Computed values

crystal & symmetry & system & method & D(E) averaged from about 0.4 eV below to about 0.4 eV above E_F [states/eV per atom] \\
\hline
rhombohedral MoWB4 & R3m, rhombohedral & neutral missing B atom (v(B)) (site 3 of 4), 24-atom simulation cell & PBE & 0.280 \\